We ran r²SCAN on a neutral F vacancy in α-AlF3 (R-3c) (32-atom cell) and found that its net spin magnetic moment per cell is 1 μ_B and its highest spin magnetic moment among all atomic sites is 0.079 μ_B.
When a neutral Sb vacancy defect in InAlAsSb (#160) (under -1.2% of biaxial strain in the (0001) plane (on the ordered crystal's own axes), 28-atom cell) is calculated with PBE (remark: doubtful: the moment doesn't fit the electron count, so bands are partly filled on this k-mesh), the net spin magnetic moment per cell is 0.554 μ_B and the highest spin magnetic moment among all atomic sites is 0.054 μ_B.
When a Br substitutional on S in a sheet of GaS (1 in 18) is calculated with HSE06 (remark: doubtful), the net spin magnetic moment per cell is 1 μ_B.
We ran revTPSS on neutral Y on the Ta site (site 2 of 2) in LaYTa2O8 (#3) (24-atom cell) (remark: doubtful) and found that its net spin magnetic moment per cell is 0.152 μ_B and its highest spin magnetic moment among all atomic sites is 0.108 μ_B.
We ran PBE on a neutral H vacancy defect (site 1 of 2) in a sheet of MgH4ZnO4 (20-atom cell) and found that its net spin magnetic moment per cell is 1 μ_B and its highest spin magnetic moment among all atomic sites is 0.485 μ_B.
We ran LDA on Nb substituting for Ti in cubic BaTiO3 (Pm-3m) (1 in 8) (remark: doubtful) and found that its net spin magnetic moment per cell is 0.001 μ_B and its highest spin magnetic moment among all atomic sites is 0.000 μ_B.
We ran LDA on a neutral In vacancy defect in In2PAs (#115) (32-atom cell) (remark: doubtful: the moment doesn't fit the electron count, so bands are partly filled on this k-mesh) and found that its net spin magnetic moment per cell is 0.740 μ_B and its highest spin magnetic moment among all atomic sites is 0.116 μ_B.
We ran r²SCAN on Mn substituting for Si in Ge3Si (C2/m) (1 in 12) (remark: doubtful: the moment doesn't fit the electron count, so bands are partly filled on this k-mesh) and found that its net spin magnetic moment per cell is 3.498 μ_B and its highest spin magnetic moment among all atomic sites is 3.579 μ_B.
When a neutral interstitial Li atom in WCrO4 (#113) (24-atom cell) is calculated with r²SCAN, the net spin magnetic moment per cell is 0.901 μ_B and the highest spin magnetic moment among all atomic sites is 2.199 μ_B.
We ran PBE on a neutral P vacancy defect (site 1 of 3) in Li3AgBe4P4 (#107) (24-atom cell) and found that its net spin magnetic moment per cell is 0.921 μ_B and its highest spin magnetic moment among all atomic sites is 0.080 μ_B.
We ran PBE on an As substitutional on S in BaNa2S2 (#164) (1 in 12) and found that its net spin magnetic moment per cell is 1 μ_B and its highest spin magnetic moment among all atomic sites is 0.617 μ_B.
When Cd substituting for Bi (site 2 of 2) in a sheet of GeBi2Te4 (1 in 8) is calculated with PBEsol (remark: doubtful), the net spin magnetic moment per cell is 0.277 μ_B and the highest spin magnetic moment among all atomic sites is 0.020 μ_B.